* monoclinic Ca₂SnO₂S₂ (C2/m, No. 12): r²SCAN Pugh's ductility index (B/G) 2.46, longitudinal acoustic velocity 5.13 km s⁻¹, speed of sound (transverse waves) 2.63 km s⁻¹, vm 2.95 km s⁻¹, T_Debye 334 K, theoretical minimum κL 0.84 W m-1 K-1
* orthorhombic Pr₂SiO₄Te (Pbcm, No. 57): r²SCAN EFG tensor eigenvalue Vzz for Si 2.28 ×10²¹ V/m², EFG asymmetry parameter η at the Si site 0.11, EFG tensor eigenvalue Vzz for Te 6.49 ×10²¹ V/m², EFG asymmetry parameter η at the Te site 0.03
* hexagonal CaIr₆Ge₃Si (P6̄m2, No. 187): r²SCAN real permittivity ε′ at 633 nm 2.3, imaginary part of the dielectric function at 633 nm 20
* monoclinic Cs₂NaTiF₆ (C2/m, No. 12): HSE06 calculated bandgap 3.24 eV
* tetragonal Ni₄CuAl₅ (P4/mmm, No. 123): r²SCAN λ_dip (reflectance) 660 nm, R_min at the reflectivity dip 34 %
* hexagonal In₂BP₃O₁₂ (P6₃/m, No. 176): r²SCAN mean Bader atomic volume of indium 11.6 Å3, mean Bader atomic volume of boron 1.7 Å3, mean Bader atomic volume of phosphorus 2.8 Å3, mean Bader atomic volume of oxygen 16.2 Å3
* hexagonal Sc₂BiSb (P6₃/mmc, No. 194): r²SCAN+rVV10 C11 109 GPa, C12 43.7 GPa, C13 51.1 GPa, C33 115 GPa, C44 59.0 GPa
* monoclinic C₁₇H₁₇ClIN₃O (Cc, No. 9): r²SCAN + SOC magnitude of the valence-band spin splitting 22 meV, linear spin-splitting coefficient for holes 0.11 eV Å, energy separation of the spin-split conduction bands 0.00 meV
* orthorhombic ordered PdGe₀.₅Si₀.₅ (Pmn2₁, No. 31): r²SCAN PDOS(EF) of palladium 4d orbitals per eV per atom of Pd 0.16, PDOS(EF) of germanium 4s orbitals per eV per atom of Ge 0.072, PDOS(EF) of germanium 4p orbitals per eV per atom of Ge 0.26, PDOS(EF) of silicon 3p orbitals per eV per atom of Si 0.22
* orthorhombic Rb₂TiSe₃ (Cmcm, No. 63): r²SCAN+rVV10 shifted to the HSE06 gap index of refraction for a-polarized light (589 nm) 2.41, n (E ∥ b, λ = 589 nm) 2.56, c-axis refractive index at 589 nm 2.10
* tetragonal CoGa₂O₄ (P4₁22, No. 91): r²SCAN+U maximum integrated spin magnetization within an atomic sphere 2.59 μ_B, energy of the lowest competing magnetic order relative to the lowest altermagnetic order -3.0 meV per magnetic atom
* CoFe2Br8 (C2/m): r²SCAN+U+rVV10 EFG tensor eigenvalue Vzz for Co -7.91 ×10²¹ V/m², EFG asymmetry parameter η at the Co site 0.84, Co NQCC (absolute value) 80.3 MHz, max. NQR freq. (Co) 15.9 MHz, EFG tensor eigenvalue Vzz for Fe -4.03 ×10²¹ V/m², EFG asymmetry parameter η at the Fe site 0.72